gas-phase reaction Ru(dmpd)2 → Ru(CH3C(CH2)CHC(CH2)CH2) + Hdmpd, Hdmpd: 2,4-dimethyl-1,3-pentadiene, dmpd: 2,4-dimethylpentadienyl; transition-state theory on PBE0-D3(BJ) with Lindemann falloff (remark: the same calculation in ωB97M-V missed its lab check on main-group rates; the saddle lies below the separated products); log10 of the upper limit to the rate constant in s⁻¹ at 300 °C in 100 Pa of N2 -13.8
θ-aluminum oxide (C2/m, no. 12), F on the O site complexed with H in an interstitial position, most stable configuration of each charge state; HSE06 (remark: not checked against measurements); E(−2/0) - E_VBM 6.55 eV; pressure coefficient of the (0/-2) transition level relative to the valence band maximum 15 meV/GPa; pressure coefficient of E_C − ε(0/-2) 30 meV/GPa
polar orthorhombic (Pca21) HfO2 with Dy on 6.25% of the cation sites and compensating vacancies on 1.56% of the O sites, stress-free, one quasi-random Hf30Dy2O63 cell, lowest unconstrained path found for polarization reversal in 32 formula units; r²SCAN+rVV10 (remark: not checked against measurements); polarisation switching barrier 50.4 meV per formula unit
amorphous Si3N4 with 4.3 NH2 and 4.3 NH per nm², reaction N-H* + Hf(NMe2)4 → N-Hf(NMe2)3* + HNMe2 (Hf(NMe2)4 = tetrakis(dimethylamido)hafnium) at a full inhibitor layer of butylamine (bound by BuNH2 → C4H11N*; 1.7 per nm²), 1.16 nm² cell, gas at 10 Pa; transition-state theory on ωB97M-V//r²SCAN+rVV10 (remark: not checked against measurements; its edge-sharing tetrahedra may be unusually reactive; one patch of a glass that a learned potential made; the reference layer relaxed to a lower form; the slab has a lower form; with estimated vibrations); common logarithm of the net per-site reaction rate in s⁻¹ at 150 °C, competition from other reactions ignored 3.8; common logarithm of the net per-site reaction rate in s⁻¹ at 250 °C, competition from other reactions ignored 2.0; common logarithm of the net per-site reaction rate in s⁻¹ at 350 °C, competition from other reactions ignored 0.5
gas-phase ligand exchange Al(CH3CH(CH3)O)(CH3)2 + Si2H6 → AlH(CH3)2 + CH3CH(CH3)OSiH2SiH3; PW6B95-D3(BJ)//ωB97X-D3(BJ) (remark: not checked against measurements); ΔH of reaction at 298 K 62.2 kJ mol⁻¹
(21-30)-plane 180° domain wall of wz-Al0.750Ga0.250N, IDB* domain wall, kink-to-kink distance 2½ cells, step carried by the kinks already present, one random site decoration over 216 sites; PBEsol on r²SCAN+rVV10 geometries (remark: not checked against measurements); domain wall energy per unit area 309 mJ/m²
amorphous multicomponent oxide with In, Ga and Zn cations in a mole ratio of 1:4:1, O atom (neighbours Ga at 1.87 Å (which has 4 O), Ga at 1.92 Å (4 O), Ga at 2.12 Å (5 O); 3.95 Å from the defect) at an O vacancy (charge +2; the missing O was bonded to 1 In and 2 Ga; nearest metals Ga at 2.4 Å, In at 2.5 Å, Ga at 2.9 Å, Ga at 2.9 Å and Ga at 3.3 Å); LAK on r²SCAN geometries (remark: such values missed their lab check; a learned potential made the glass); oxygen-17 quadrupolar coupling C_Q 4.30 MHz; η_Q 0.73
the gas-phase dissociation SnCl(NH2)3⁺ → SnCl(NH2)2 + NH2⁺; ωB97M-V//ωB97X-D3(BJ) (remark: not checked against measurements); energy of dissociation at 0 K 5.34 eV
Br-terminated Ge(100)-(2×1) (one Br per dimer atom), etch step (*Ge)GeBr3 → *GeBr + GeBr2(g) (GeBr2 leaving; once the site has reacted with 2 Br2), 1.28 nm² supercell; r²SCAN+rVV10 (remark: includes the strain of a crowded layer; its k-points omit Γ, so the gap may be too wide); slab valence band maximum (VBM) including surface states, relative to vacuum, before reaction -6.26 eV; energy of the lowest unoccupied state of the initial slab, referenced to vacuum -5.19 eV
the aqueous cleavage of the Si-O bond of Si(CH3)3-OSiH3 (a cluster model of a low-k organosilicate) by two HF, 3 further explicit waters, etchant at 1 mol/L, its parts already together, direct path with no adduct; LC-ωPBE-D3(BJ)/SMD//B3LYP-D4 (remark: this method missed its lab check); activation free energy at 25 °C (largest rise from the reactants or any earlier minimum) 91.9 kJ mol⁻¹; lg(k/s⁻¹) per bond from Eyring theory at 25 °C and c(preassociated etchant) = 1 mol/L -3.3
MoP (molybdenum phosphide) (P-6m2, no. 187), neutral vacancy on the Mo sublattice, referenced to elemental Mo; r2SCAN (remark: not checked against measurements); defect formation energy 2.30 eV
interstitial H in loosely packed, low-density amorphous InGaZnO4 (5.24 g/cm³), 168-atom cell, configuration 7, Fermi energy at the conduction band edge, ½H2 reference; HSE06 (relaxed in HSE06) (remark: a learned potential made the glass; not checked against measurements; includes a lasting rearrangement of the glass); formation energy of the charge -1 defect at its most stable site as an OH group with two electrons trapped alongside -0.93 eV
an isolated pair of neutral Cd and Cs atoms, lowest electronic state found; scalar-relativistic r²SCAN; HOMO eigenvalue at an interatomic distance of 0.8 Å -3.03 eV; HOMO eigenvalue at an interatomic distance of 0.9 Å -2.26 eV; HOMO eigenvalue at an interatomic distance of 1 Å -2.16 eV; HOMO eigenvalue at an interatomic distance of 1.1 Å -2.34 eV; HOMO eigenvalue at an interatomic distance of 1.2 Å -2.47 eV; HOMO eigenvalue at an interatomic distance of 1.3 Å -2.53 eV
Si:As (Fd-3m, 3.12 at.% substitutional, N_As = 1.5×10²¹ cm⁻³), periodic charge-neutral doping, pristine r2SCAN lattice constants, SOC not included; LAK on r²SCAN geometries (remark: the same calculation in HSE06 missed its lab check); E_F − E_V 1.460 eV; m*_e,opt 0.394 m_0; bare plasma energy 2.33 eV
As substituting for S in free-standing monolayer 1T-HfS2; rev-vdW-DF2 (remark: not checked against measurements); formation energy of the neutral defect relative to solid As and α-S 3.00 eV
face-centered cubic rhodium metal, substitutional Ti atom; r2SCAN (remark: the same calculation in PBEsol missed its lab check); Ω_rel 1.1 Å^3; rate of change of formation energy with (111) in-plane biaxial tensile strain -29 meV/%; ∂E_form/∂ε for [100] uniaxial loading with free lateral relaxation, tensile strain positive -8 meV/%
gaseous PdOBr, name: bromooxopalladium; PBE0-D3(BJ)//ωB97X-D3(BJ) (remark: not checked against measurements; a ground state's spin is unsure); adiabatic IP 10.03 eV
gas-phase ion-pair formation e⁻ + NbO(OMe)2 → NbO(OMe)⁺ + OCH3⁻ + e⁻; r²SCAN-D4//ωB97X-D3(BJ) (remark: not checked against measurements); thermodynamic threshold energy at 0 K 10.27 eV
*AlCl3 → *AlCl2 + *Cl over W(110); harmonic transition-state theory on rev-vdW-DF2 (remark: this method missed its lab check on barriers; a pose with a barely broken bond is lower; it probably has a faster way to split); log10(k_rev/s⁻¹) at 300 °C, per site at unit coverages 10.4
gaseous GaBr3(py)⁺, doublet, cation of: tribromo(pyridine)gallium; ωB97X-D3(BJ); shortest distance from the central gallium atom to a ligand bromine atom 2.230 Å; maximum centre-to-ligand Ga–Br distance 2.369 Å; Ga–N interatomic distance 1.963 Å; minimum Br-Ga-Br angle 75 °; largest angle subtended at Ga by two Br atoms 123 °; smallest ∠(Br–Ga–N) 108 °
Si(OEt)4 adsorbed on Si(100)-(2×1), with one NH2 and one H on each dimer, and every NH2 on the same side of the row, coverage 0.85 per nm², intact; r²SCAN+rVV10 (remark: not checked against measurements); E_ad (negative values indicate attraction to the surface) -0.75 eV
gas-phase dissociative ionization e⁻ + Si(NMe2)2(OMe) → Si(NMe2)2 + OCH3⁺ (rearranged) + 2 e⁻; B2GP-PLYP-D3(BJ)//ωB97X-D3(BJ) (remark: not checked against measurements); thermodynamic threshold energy at 0 K 10.11 eV
amorphous multicomponent oxide with In, Ga and Zn cations in a mole ratio of 1:3:2, O atom (bonded to 2 Ga and 2 Zn; 2.48 Å from the defect) (the higher in coupling of 2 such) at an O vacancy holding two H (charge 0; as two H on metals; the missing O was bonded to 1 Ga and 3 Zn; nearest metals Ga at 1.8 Å, Zn at 2.0 Å, Zn at 2.2 Å, Zn at 2.2 Å and Ga at 3.0 Å); HSE06 on r²SCAN geometries (remark: such values missed their lab check; a learned potential made the glass; the sign means little, as η is near 1); oxygen-17 quadrupolar coupling C_Q -2.88 MHz
reaction (Cp)* → CHCHCHCHCH* on Si-terminated CoSi2(111); optB88-vdW//rev-vdW-DF2 (remark: not checked against measurements); reaction energy with each species adsorbed separately -0.09 eV
zinc-blende indium arsenide (F-43m, no. 216), C on the In site, q = +1, defect density 1×10²⁰ cm⁻³, without phonon-carrier scattering; HSE06 (partly with r²SCAN force constants) + T-matrix and Boltzmann transport (remark: the same calculation in r2SCAN missed its lab check on dopants that give free carriers; from a small supercell, whose images affect the defect strongly); phonon thermal conductivity at room temperature with the defect's mass mismatch but unchanged force constants 21.2 W m-1 K-1
an extra O atom in amorphous Ta36Si14N50, in one cell, at the highest saddle of the easiest endless path, with nearby atoms Si 1.67, Ta 2.02, Ta 2.08 Å away; r2SCAN (remark: a learned potential made the glass); partial charge on oxygen from Bader analysis -1.46 e; rough estimate of the partial volume of oxygen 8.5 Å^3; Δr_max over all host atoms (found for Si) 1.07 Å
HfAu3 (Pmmn, no. 59), crystal structure from r2SCAN, cell edges a, c, b in order of increasing length; LAK + Boltzmann transport with a constant mean free path (remark: the same calculation in r2SCAN missed its lab check; so anisotropic that a polycrystal's value can lie far from the mean); Hall carrier concentration n_H at 295 K (from the magnitude of the mean R_H) 26.4 ×10²² cm⁻³; Hall mobility per nm of mean free path at 295 K 0.168 cm2/V·s
H3PO4-promoted hydrolytic cleavage of the Si(NH2)2-NH bond (Si–N) in cyclic Si(NH2)2NH(SiH2NH) (a cluster model for silicon nitride) in water, 3 additional explicit water molecules, 1 M etchant, associative mechanism; ωB97M-V/SMD//B3LYP-D4 (remark: this method missed its lab check; probably overstates the barrier, as another protonated group would leave first; another path, with a much lower barrier, may be taken instead; ωB97M-V's Si-N barriers are far below those from measured etch rates); gas-phase electronic contribution to ΔG‡ at 25 °C 135.8 kJ mol⁻¹; implicit solvation contribution to the free energy barrier at 25 °C -44.6 kJ mol⁻¹; ZPE correction to the activation free energy at 25 °C -5.2 kJ mol⁻¹; thermal enthalpy contribution to the Gibbs free energy of activation at 25 °C -0.2 kJ mol⁻¹; entropic contribution (−TΔS‡) to the Gibbs free energy of activation at 25 °C -0.2 kJ mol⁻¹
gas-phase dissociative electron attachment e⁻ + SiH3(NsBu2) → SiH2(NsBu2)⁻ + H; ωB97M-V//ωB97X-D3(BJ) (remark: not checked against measurements); thermodynamic threshold energy at 0 K 2.55 eV
RhAl (rhodium aluminide) (Pm-3m, no. 221), random distribution of interstitial nitrogen, N_defects/N_sites = 11.8/100; LDA on PBEsol geometries (remark: a cell changed shape, which a film might not allow; not fully relaxed); N(E_F) 0.33 states/(eV atom)
tetragonal (P42/nmc) HfO2 with Y on 12.5% of the cation sites and Ta on 12.5% of the cation sites, stress-free, one quasi-random Hf24Y4Ta4O64 cell; PBEsol (remark: not checked against measurements); shortest axis of the pseudocubic unit cell 5.081 Å; intermediate pseudocubic lattice parameter 5.093 Å; pseudocubic long-axis length 5.156 Å
initially clean Cu(100) after adsorption of 1.0 Br atoms per nm², removal of one surface atom as Cu(g), surface unit cell of 1.01 nm²; RPBE//r²SCAN+rVV10 (remark: not checked against measurements; an upper bound); removal energy of the most easily removed site found, with surface species providing any ligands 3.29 eV